Compound, Space group, System, Theory, Remark, Result
a-InGaZnO4 (6.9 OH/nm²), -, "O atom (in C2H7GaNO; bonded to H and Ga; accepting an H bond from O) of the adsorbed product of the step O-Ga(NMe2)2* + H2O → O-Ga(NMe2)(OH)* + HNMe2 (earlier: Ga(NMe2)3 monomer binds at O-H and loses NMe2 as HNMe2), surface coverage 0.86 nm⁻²", PBEsol ΔSCF on r2SCAN+rVV10 geometries, "not checked against measurements; one small patch, and a learned potential made the glass; the surface is metastable, as it has a lower form; the product may have lower forms", core-level O 1s binding-energy shift (relative to O bonded to 2 H in gaseous H2O) -3.10 eV
amorphous In-Ga-Zn oxide (In:Ga:Zn = 1:3:6), -, "Zn atom (neighbours O at 1.88, 1.93 and 2.00 Å; nearest metal Zn at 2.63 Å; 1.56 Å from the defect) at an O vacancy with one H 4.0 Å away (charge 0; as H on metal; the missing O was bonded to 1 Ga and 3 Zn; the metals nearest to the vacant site are Zn at 1.6 Å, Zn at 1.7 Å, Zn at 1.8 Å, Zn at 3.5 Å and Zn at 3.5 Å)", HSE06 on r2SCAN geometries, a learned potential made the glass; this form is never the stable one in HSE06, net s spin on the atom (in its PAW sphere) 0.016 electrons; net p spin on the atom (in its PAW sphere) 0.037 electrons; net d spin on the atom (in its PAW sphere) 0.026 electrons
single Ca atom on freestanding GaS monolayer with one S vacancy in the top S layer, -, -, r2SCAN+rVV10, not checked against measurements, barrier to pass through the sheet from where it lands (from above) 1.96 eV; barrier to pass through the sheet from where it lands (from below) 1.79 eV
bare Pd(111) substrate, -, "ordered monolayer of the phosphonic acid C8H19O3P (R-PO(OH)2 → RPO3H* + ½ H2, R = octyl), surface density 4.36 molecules per nm², 2 in each cell", BEEF-vdW on rev-vdW-DF2 geometries, not checked against measurements; r2SCAN+rVV10's magnetism here may be an artefact, "reaction energy per molecule (from the uncoated surface and the gas, negative if favourable) -0.92 eV; work function of the uncoated surface 5.47 eV"
SiH2(CH3)2 adsorbed on W(110), -, -, detailed balance with unit sticking on r2SCAN+rVV10//rev-vdW-DF2, the same calculation in rev-vdW-DF2 missed its lab check on binding energies, log10 of the desorption rate constant in s⁻¹ (200 °C) -12.1; log10 of the desorption rate constant in s⁻¹ (300 °C) -7.0; log10 of the desorption rate constant in s⁻¹ (400 °C) -3.5
low quartz (silicon dioxide), -, "H_{i}-Vac_{Si}, total spin moment of 1 μB in the 0 charge state and 0 μB in the -1 charge state, with a metastable structure in the -1 charge state", DD-r2SCAN, such values missed their lab check, vertical emission energy if radiative (electron capture at charge 0) 2.43 eV; vertical photoionization energy (electron release from charge -1) 7.12 eV; vertical emission energy if radiative (hole capture at charge -1) 3.46 eV; vertical photoionization energy (hole release from charge 0) 8.15 eV
Si2H6 on a fluorinated rutile SnO2(110) slab with 4.7 terminal and 4.7 bridging F per square nanometre, -, "undissociated, 0.78 molecules/nm²", HSE06-D3//r2SCAN+rVV10, "not checked against measurements; the gap nearly closes, so it's sensitive to the cell and method; depends on the slab's thickness; at best metastable, as a reacted form is lower in r2SCAN+rVV10", adsorption energy (negative if bound) -0.40 eV
amorphous InGaO_x (In/Ga = 1/5), -, "O atom (neighbours Ga at 1.83 Å (which has 4 O), Ga at 1.88 Å (4 O), Ga at 1.92 Å (4 O); 2.42 Å from the defect) at an O vacancy (charge +2; the missing O was bonded to 3 Ga; nearest metals Ga at 2.2 Å, Ga at 2.6 Å, Ga at 2.9 Å, Ga at 3.1 Å and Ga at 3.1 Å)", r2SCAN ΔSCF, "not checked against measurements; a learned potential made the glass; without the cell's charged background, about 0.2 eV higher per unit of positive charge", core-level O 1s binding-energy shift (relative to its element's mean in the defect-free film) 1.31 eV
amorphous GaZnO_x (Ga/Zn = 1/2), -, "O atom (neighbours Ga at 1.84 Å (which has 4 O), Zn at 1.89 Å (4 O), Ga at 1.90 Å (4 O); 2.04 Å from the defect) at an O vacancy (charge +2; the missing O was bonded to 1 Ga and 2 Zn; nearest metals Zn at 1.9 Å, Ga at 2.2 Å, Zn at 2.6 Å, Ga at 3.2 Å and Ga at 3.9 Å), spectral broadening 1 eV, measured ZnO peak used as the energy calibration standard", r2SCAN with half a core hole, not checked against measurements; a learned potential made the glass; includes a lasting rearrangement of the glass, peak cross-section of the O K-edge absorption (1st of 3 peaks) 1.17 Mb; peak cross-section of the O K-edge absorption (2nd of 3 peaks) 1.12 Mb; peak cross-section of the O K-edge absorption (3rd of 3 peaks) 0.45 Mb
CuAu-I ordered InGaAs2, P-4m2, "Ru on Ga's site, net spin 0 μB at charge +1 and 1 μB at charge 0", HISS + one-dimensional multiphonon theory with HSE06 coupling, "such values missed their lab check badly, and real capture can be far faster", direct multiphonon capture cross-section at 300 K (hole capture at charge 0) 9.2e-15 cm²
hydrogen-covered AlN(000-1), -, "reaction GaCl3(g) + H* → GaCl2* + HCl(g) (exchange with a surface group; the molecule's Cl atom bonds to the surface group's H atom, and the rest of the molecule stays on the surface) at a surface N atom, θ(H) = 3/4 of atop sites, 1.00 nm² surface cell", rev-vdW-DF2//r2SCAN+rVV10, not checked against measurements, reaction energy (from the separated reactants to the separated products) -0.26 eV
Nb4N3, I4/mmm, "vacancy-assisted Bi migration, substituting for Nb, as a complex with a vacant Nb site", optB86b-vdW on r2SCAN geometries, the same calculation in r2SCAN missed its lab check, activation energy of diffusion at a fixed vacancy concentration 3.00 eV